{"compound": "clean Mo(110)", "system": "reaction Mo(PhEt)2 → C16H19Mo* + H* (by C-H scission; Mo(PhEt)2 = bis(ethylbenzene)molybdenum) at a full inhibitor layer of bis(dimethylamino)dimethylsilane (bound by SiMe2(NMe2)2 → SiC6H17N2* + ½ H2; 2.0 per nm²), in-plane cell area 1.54 nm², pressure of the gas 10 Pa", "method": "transition-state theory on optB88-vdW//r²SCAN+rVV10", "remark": "not checked against measurements; the inhibitors move aside, over an unknown barrier; with estimated vibrations", "Arrhenius activation energy of the reaction from the adsorbed state at 250 °C [eV]": 1.24, "log10 of the forward rate constant from the adsorbed state (s⁻¹) at 250 °C": 0.5, "log10 of the reverse rate constant in s⁻¹ at 250 °C": 3.8}
{"compound": "pristine C54-TiSi₂(001)", "system": "reaction HfCl4 → HfCl3* + Cl* at a full inhibitor layer of 3-hexyne (bound by hexyne → C6H9* + H*; 2.6 per nm²), less one molecule per cell,, in-plane cell area 1.57 nm², pressure of the gas 10 Pa", "method": "transition-state theory on rev-vdW-DF2//r²SCAN+rVV10", "remark": "not checked against measurements; from a constrained structure, not a true saddle; the slab has a lower form; with estimated vibrations", "Arrhenius activation energy of the reaction from the adsorbed state at 250 °C [eV]": 0.99, "log10 of the forward rate constant from the adsorbed state (s⁻¹) at 250 °C": 3.6, "log10 of the reverse rate constant in s⁻¹ at 250 °C": 8.5, "log10 of the forward rate per site in s⁻¹ at 250 °C, ignoring the reverse reaction": 3.4}
{"compound": "clean Ru(0001)", "system": "reaction Ru(dmpd)2 → C14H21Ru* + H* (by C-H scission; Ru(dmpd)2 = bis(2,4-dimethylpentadienyl)ruthenium) at a full inhibitor layer of butanethiol (bound by BuSH → C4H9S* + ½ H2; 5.7 per nm²), in-plane cell area 1.57 nm², pressure of the gas 10 Pa", "method": "transition-state theory on rev-vdW-DF2//r²SCAN+rVV10", "remark": "not checked against measurements; a surface atom is drawn up, over an unknown barrier; from a constrained structure, not a true saddle; with estimated vibrations", "Arrhenius activation energy of the reaction from the adsorbed state at 250 °C [eV]": 6.17, "log10 of the forward rate constant from the adsorbed state (s⁻¹) at 250 °C": -47.0, "log10 of the reactive uptake coefficient at 250 °C": -62.4}
{"compound": "Si(100)-(2×1), with one H on each dimer atom", "system": "reaction [C4H9O3P]H* + HfCl4 → [C4H9O3P]HfCl3* + HCl at a full inhibitor layer of butylphosphonic acid (bound by BuPO3H2 + H* → PC4H10O3* + H2; 5.1 per nm²), 1.18 nm² cell, gas at 10 Pa", "method": "transition-state theory on optB88-vdW//r²SCAN+rVV10", "remark": "not checked against measurements; from a constrained structure, not a true saddle; the products lie above the transition state; with estimated vibrations", "Arrhenius activation energy of the reaction from the adsorbed state at 250 °C [eV]": 1.99, "log10 of the forward rate constant from the adsorbed state (s⁻¹) at 250 °C": -7.0, "log10 of the reactive uptake coefficient at 250 °C": -19.8}
{"compound": "a-SiO₂ slab with 4.1 surface OH per nm²", "system": "reaction O-[C5H13O2Si]* + Ru(EtCp)2 → O-Ru(EtCp)* + [C5H13O2Si]EtCp (Ru(EtCp)2 = bis(ethylcyclopentadienyl)ruthenium) at a full inhibitor layer of trimethoxy(propyl)silane (bound by Si(nPr)(OMe)3 + H* → SiC5H13O2* + CH4O; 2.8 per nm²), in-plane cell area 1.45 nm², pressure of the gas 10 Pa", "method": "transition-state theory on optB88-vdW//r²SCAN+rVV10", "remark": "not checked against measurements; from a constrained structure, not a true saddle; one patch of a glass that a learned potential made; the slab has a lower form; with estimated vibrations", "Arrhenius activation energy of the reaction from the adsorbed state at 250 °C [eV]": 5.57, "log10 of the forward rate constant from the adsorbed state (s⁻¹) at 250 °C": -42.6, "log10 of the reactive uptake coefficient at 250 °C": -53.7}
{"compound": "clean W(110)", "system": "reaction Hf(MeCp)2Me(OMe) → C14H19HfO* + H* (by C-H scission; Hf(MeCp)2Me(OMe) = methoxo(methyl)bis(methylcyclopentadienyl)hafnium), in-plane cell area 1.13 nm², pressure of the gas 10 Pa", "method": "transition-state theory on r²SCAN+rVV10", "remark": "this method missed its lab check on sticking probabilities; crowded by its periodic images; the adsorbed molecule has a nearly broken bond; with estimated vibrations", "Arrhenius activation energy of the reaction from the adsorbed state at 250 °C [eV]": 0.09, "log10 of the prefactor of the reaction from the adsorbed state in s⁻¹ at 250 °C": 13.4, "log10 of the forward rate constant from the adsorbed state (s⁻¹) at 250 °C": 12.6}
{"compound": "clean Cu(111)", "system": "reaction HfCl4 → HfCl3* + Cl* at a full inhibitor layer of 3-hexyne (bound by hexyne → C6H9* + ½ H2; 2.7 per nm²), in-plane cell area 1.48 nm², pressure of the gas 10 Pa", "method": "transition-state theory on optB88-vdW//r²SCAN+rVV10", "remark": "not checked against measurements; the inhibitors move aside, over an unknown barrier; with estimated vibrations", "Arrhenius activation energy of the reaction from the adsorbed state at 250 °C [eV]": 0.50, "log10 of the forward rate constant from the adsorbed state (s⁻¹) at 250 °C": 8.3, "log10 of the reverse rate constant in s⁻¹ at 250 °C": 11.4, "log10 of the forward rate per site in s⁻¹ at 250 °C, ignoring the reverse reaction": 3.5}
{"compound": "a-Al₂O₃ slab with 7.2 surface OH per nm²", "system": "reaction O-H* + GaCl3 → O-GaCl2* + HCl, in-plane cell area 1.11 nm², pressure of the gas 10 Pa", "method": "transition-state theory on rev-vdW-DF2//r²SCAN+rVV10", "remark": "this method missed its lab check on sticking probabilities; includes a surface proton's move; one patch of a glass that a learned potential made; other bonds change too; the saddle covers only part of the step; the slab has a lower form; with estimated vibrations", "Arrhenius activation energy of the reaction from the adsorbed state at 250 °C [eV]": 1.21, "log10 of the forward rate constant from the adsorbed state (s⁻¹) at 250 °C": 0.1}
{"compound": "clean Pt(111)", "system": "reaction Mo(cht)(CO)3 → C10H7MoO3* + H* (by C-H scission; Mo(cht)(CO)3 = tricarbonyl(cycloheptatriene)molybdenum), in-plane cell area 1.07 nm², pressure of the gas 10 Pa", "method": "transition-state theory on r²SCAN+rVV10", "remark": "this method missed its lab check on sticking probabilities; a lower, reacted state exists; crowded by its periodic images; its electronic state is in doubt; the adsorbed molecule has a nearly broken bond", "Arrhenius activation energy of the reaction from the adsorbed state at 250 °C [eV]": 1.07, "log10 of the prefactor of the reaction from the adsorbed state in s⁻¹ at 250 °C": 14.0, "log10 of the forward rate constant from the adsorbed state (s⁻¹) at 250 °C": 3.7}
{"compound": "a-Si₃N₄ surface bearing 4.3 NH₂ groups and 4.3 NH groups per nm²", "system": "reaction N-H* + MoF6 → N-MoF5* + HF, in-plane cell area 1.16 nm², pressure of the gas 10 Pa", "method": "transition-state theory on optB88-vdW//r²SCAN+rVV10", "remark": "r2SCAN+rVV10 missed its lab check on sticking probabilities; a lower path may exist; its edge-sharing tetrahedra may be unusually reactive; one patch of a glass that a learned potential made; the slab has a lower form", "Arrhenius activation energy of the reaction from the adsorbed state at 250 °C [eV]": 0.52, "log10 of the forward rate constant from the adsorbed state (s⁻¹) at 250 °C": 7.1, "log10 of the reverse rate constant in s⁻¹ at 250 °C": 9.0, "log10 of the reactive uptake coefficient at 250 °C": -0.9}
{"compound": "NH/TiN(111) (1 ML, adsorbed at the next-layer N sites)", "system": "reaction N-H* + MoO2Cl2 → N-MoOCl2(OH)*, in-plane cell area 0.93 nm², pressure of the gas 10 Pa", "method": "transition-state theory on optB88-vdW//r²SCAN+rVV10", "remark": "r2SCAN+rVV10 missed its lab check on sticking probabilities; crowded by its periodic images; the adsorbed molecule is an ion", "Arrhenius activation energy of the reaction from the adsorbed state at 250 °C [eV]": 0.79, "log10 of the forward rate constant from the adsorbed state (s⁻¹) at 250 °C": 4.4, "log10 of the forward rate per site in s⁻¹ at 250 °C, ignoring the reverse reaction": 1.9}
{"compound": "a-TiO₂ slab with 4.1 surface OH per nm²", "system": "reaction O-H* + Hf(NMe2)4 → O-Hf(NMe2)3* + HNMe2 (Hf(NMe2)4 = tetrakis(dimethylamido)hafnium) at a full inhibitor layer of bis(dimethylamino)dimethylsilane (bound by SiMe2(NMe2)2 + H* → SiC4H12N* + C2H7N; 2.0 per nm²), less one molecule per cell,, in-plane cell area 1.46 nm², pressure of the gas 10 Pa", "method": "transition-state theory on r²SCAN+rVV10", "remark": "not checked against measurements; an unconfirmed saddle; one patch of a glass that a learned potential made; with estimated vibrations", "Arrhenius activation energy of the reaction from the adsorbed state at 250 °C [eV]": 0.90, "log10 of the prefactor of the reaction from the adsorbed state in s⁻¹ at 250 °C": 13.1, "log10 of the forward rate constant from the adsorbed state (s⁻¹) at 250 °C": 4.4, "log10 of the reverse rate constant in s⁻¹ at 250 °C": 6.4, "log10 of the reactive uptake coefficient at 250 °C": -0.2}